First-principles data

Calculations on In2SnTe (space group I-42d) with r²SCAN+rVV10 yield an electron density-of-states effective mass of 0.01 mₑ, a density of states effective mass of holes m_dh of 1.08 mₑ, a smallest vertical gap to the next band up among states near the conduction band edge of 1.32 eV, a smallest principal value of the conduction-band effective mass tensor of 0.02 mₑ, a heaviest principal electron mass of 0.02 mₑ and an energy of the lowest opposite-spin conduction state above the conduction band minimum of 0.00 eV.

With r²SCAN+rVV10, we obtain for Hg3BeSe4 (space group I-42m) an electron density-of-states effective mass of 0.04 mₑ, a density of states effective mass of holes m_dh of 1.06 mₑ, a smallest vertical gap to the next band up among states near the conduction band edge of 2.14 eV, a smallest principal value of the conduction-band effective mass tensor of 0.04 mₑ, a heaviest principal electron mass of 0.07 mₑ and an energy of the lowest opposite-spin conduction state above the conduction band minimum of 0.00 eV.

With a calculation of effective masses (r²SCAN on HSE06's structure, without spin-orbit coupling), we obtain for TiSn3O8 (space group No. 71) an electron density-of-states effective mass of 1.45 mₑ, a density of states effective mass of holes m_dh of 1.62 mₑ, a mean hole effective mass m_h* of 1.67 mₑ, a smallest vertical gap to the next band up among states near the conduction band edge of 0.45 eV, a smallest principal value of the conduction-band effective mass tensor of 0.80 mₑ and a heaviest principal electron mass of 2.34 mₑ.

Calculations on HfSnO4 (space group No. 65) with a calculation of effective masses (r²SCAN on HSE06's structure, without spin-orbit coupling) yield an electron density-of-states effective mass of 0.37 mₑ, a density of states effective mass of holes m_dh of 1.79 mₑ, a mean hole effective mass m_h* of 1.84 mₑ, a smallest vertical gap to the next band up among states near the conduction band edge of 1.94 eV, a smallest principal value of the conduction-band effective mass tensor of 0.35 mₑ and a heaviest principal electron mass of 0.43 mₑ.

Calculations on Al2Ge2O7 (space group No. 15) with r2SCAN yield an electron density-of-states effective mass of 0.41 mₑ, a density of states effective mass of holes m_dh of 6.79 mₑ, a smallest vertical gap to the next band up among states near the conduction band edge of 1.86 eV, a smallest principal value of the conduction-band effective mass tensor of 0.39 mₑ, a heaviest principal electron mass of 0.43 mₑ and an energy of the lowest opposite-spin conduction state above the conduction band minimum of 0.00 eV.

Calculations on CdGeN2 (space group No. 33) with r²SCAN+rVV10 yield an electron density-of-states effective mass of 0.16 mₑ, a density of states effective mass of holes m_dh of 5.01 mₑ, a smallest vertical gap to the next band up among states near the conduction band edge of 2.94 eV, a smallest principal value of the conduction-band effective mass tensor of 0.16 mₑ, a heaviest principal electron mass of 0.17 mₑ and an energy of the lowest opposite-spin conduction state above the conduction band minimum of 0.00 eV.

Calculations on thortveitite-type In2Ge2O7 (space group C2/m) with r2SCAN yield an electron density-of-states effective mass of 0.27 mₑ, a density of states effective mass of holes m_dh of 5.13 mₑ, a smallest vertical gap to the next band up among states near the conduction band edge of 4.44 eV, a smallest principal value of the conduction-band effective mass tensor of 0.26 mₑ, a heaviest principal electron mass of 0.29 mₑ and an energy of the lowest opposite-spin conduction state above the conduction band minimum of 0.00 eV.

Calculations on Sc3In5O12 (space group No. 230) with r2SCAN yield an electron density-of-states effective mass of 0.32 mₑ, a density of states effective mass of holes m_dh of 9.05 mₑ, a smallest vertical gap to the next band up among states near the conduction band edge of 1.45 eV, a smallest principal value of the conduction-band effective mass tensor of 0.33 mₑ, a heaviest principal electron mass of 0.33 mₑ and an energy of the lowest opposite-spin conduction state above the conduction band minimum of 0.00 eV.

With r²SCAN+rVV10, without spin-orbit coupling, at 300 K, we obtain for CdIn4P4S (space group No. 160) an electron density-of-states effective mass of 0.09 mₑ and a density of states effective mass of holes m_dh of 1.49 mₑ.

Calculations on cubic SrSnO3 with r2SCAN yield an electron density-of-states effective mass of 0.23 mₑ, a density of states effective mass of holes m_dh of 5.44 mₑ, a smallest vertical gap to the next band up among states near the conduction band edge of 3.59 eV, a smallest principal value of the conduction-band effective mass tensor of 0.23 mₑ, a heaviest principal electron mass of 0.23 mₑ and an energy of the lowest opposite-spin conduction state above the conduction band minimum of 0.00 eV.

Calculations on PbB2Se4 (space group No. 97) with a calculation of effective masses (r²SCAN on HSE06's structure, without spin-orbit coupling) yield an electron density-of-states effective mass of 1.64 mₑ, a density of states effective mass of holes m_dh of 1.57 mₑ, a mean hole effective mass m_h* of 0.52 mₑ, a smallest vertical gap to the next band up among states near the conduction band edge of 0.33 eV, a smallest principal value of the conduction-band effective mass tensor of 0.38 mₑ and a heaviest principal electron mass of 1.26 mₑ.

Calculations on Ba8In8O19 (space group No. 8) with r2SCAN yield an electron density-of-states effective mass of 0.56 mₑ, a density of states effective mass of holes m_dh of 6.88 mₑ, a smallest vertical gap to the next band up among states near the conduction band edge of 0.85 eV, a smallest principal value of the conduction-band effective mass tensor of 0.38 mₑ, a heaviest principal electron mass of 0.74 mₑ and an energy of the lowest opposite-spin conduction state above the conduction band minimum of 0.00 eV.

With r2SCAN, we obtain for Ga7Te10 (space group No. 155) an electron density-of-states effective mass of 3.25 mₑ, a density of states effective mass of holes m_dh of 6.06 mₑ, a smallest vertical gap to the next band up among states near the conduction band edge of 0.00 eV, a smallest principal value of the conduction-band effective mass tensor of 0.93 mₑ, a heaviest principal electron mass of 1.68 mₑ and an energy of the lowest opposite-spin conduction state above the conduction band minimum of 0.00 eV.

With r2SCAN, we obtain for Pb2MgO5 (space group Cmcm) an electron density-of-states effective mass of 0.22 mₑ, a density of states effective mass of holes m_dh of 3.23 mₑ, a smallest vertical gap to the next band up among states near the conduction band edge of 1.84 eV, a smallest principal value of the conduction-band effective mass tensor of 0.20 mₑ, a heaviest principal electron mass of 0.24 mₑ and an energy of the lowest opposite-spin conduction state above the conduction band minimum of 0.00 eV.

With r²SCAN, without spin-orbit coupling, at 300 K, we obtain for IrSb2 (space group No. 14) an electron density-of-states effective mass of 2.20 mₑ and a density of states effective mass of holes m_dh of 0.96 mₑ.

With r²SCAN+rVV10, we obtain for Cs2AgSbCl6 double perovskite an electron density-of-states effective mass of 0.93 mₑ, a density of states effective mass of holes m_dh of 1.12 mₑ, a smallest vertical gap to the next band up among states near the conduction band edge of 1.87 eV, a smallest principal value of the conduction-band effective mass tensor of 0.37 mₑ, a heaviest principal electron mass of 0.37 mₑ and an energy of the lowest opposite-spin conduction state above the conduction band minimum of 0.00 eV.

With r²SCAN+rVV10, we obtain for Sr3GeO5 (space group No. 108) an electron density-of-states effective mass of 0.41 mₑ, a density of states effective mass of holes m_dh of 11.30 mₑ, a smallest vertical gap to the next band up among states near the conduction band edge of 1.56 eV, a smallest principal value of the conduction-band effective mass tensor of 0.39 mₑ, a heaviest principal electron mass of 0.44 mₑ and an energy of the lowest opposite-spin conduction state above the conduction band minimum of 0.00 eV.

With r2SCAN, we obtain for InAlO3 (space group P63/mmc) an electron density-of-states effective mass of 0.30 mₑ, a density of states effective mass of holes m_dh of 6.23 mₑ, a smallest vertical gap to the next band up among states near the conduction band edge of 1.45 eV, a smallest principal value of the conduction-band effective mass tensor of 0.30 mₑ, a heaviest principal electron mass of 0.31 mₑ and an energy of the lowest opposite-spin conduction state above the conduction band minimum of 0.00 eV.

With a calculation of effective masses (r²SCAN on HSE06's structure, without spin-orbit coupling), we obtain for MgHgO2 (space group No. 166) an electron density-of-states effective mass of 1.96 mₑ, a density of states effective mass of holes m_dh of 4.60 mₑ, a mean hole effective mass m_h* of 2.11 mₑ, a smallest vertical gap to the next band up among states near the conduction band edge of 2.79 eV, a smallest principal value of the conduction-band effective mass tensor of 0.37 mₑ and a heaviest principal electron mass of 1.29 mₑ.

Calculations on Al5As3S3 (space group No. 25) with r²SCAN+rVV10, without spin-orbit coupling, at 300 K yield an electron density-of-states effective mass of 0.42 mₑ and a density of states effective mass of holes m_dh of 1.10 mₑ.

With r2SCAN, we obtain for SnSi3O8 (space group No. 154) an electron density-of-states effective mass of 0.70 mₑ, a density of states effective mass of holes m_dh of 10.53 mₑ, a smallest vertical gap to the next band up among states near the conduction band edge of 0.87 eV, a smallest principal value of the conduction-band effective mass tensor of 0.66 mₑ, a heaviest principal electron mass of 0.76 mₑ and an energy of the lowest opposite-spin conduction state above the conduction band minimum of 0.00 eV.

With r²SCAN+rVV10, without spin-orbit coupling, at 300 K, we obtain for HgGa4As4S (space group No. 160) an electron density-of-states effective mass of 0.06 mₑ and a density of states effective mass of holes m_dh of 0.90 mₑ.

With r²SCAN+rVV10, we obtain for BaCdF4 (space group No. 36) an electron density-of-states effective mass of 0.59 mₑ, a density of states effective mass of holes m_dh of 9.18 mₑ, a smallest vertical gap to the next band up among states near the conduction band edge of 2.19 eV, a smallest principal value of the conduction-band effective mass tensor of 0.57 mₑ, a heaviest principal electron mass of 0.67 mₑ and an energy of the lowest opposite-spin conduction state above the conduction band minimum of 0.00 eV.

With a calculation of effective masses (r²SCAN on HSE06's structure, without spin-orbit coupling), we obtain for Bi14MoO24 (space group No. 1) an electron density-of-states effective mass of 1.42 mₑ, a density of states effective mass of holes m_dh of 8.12 mₑ, a mean hole effective mass m_h* of 8.23 mₑ, a smallest vertical gap to the next band up among states near the conduction band edge of 0.18 eV, a smallest principal value of the conduction-band effective mass tensor of 0.79 mₑ and a heaviest principal electron mass of 2.18 mₑ.